Calculated properties

Pd2BaSi (Pnma, orthorhombic) by r²SCAN => colour CIELAB (L*) 74, colour CIELAB (a*) 4, colour CIELAB (b*) 8, colour CIELAB (C*) 9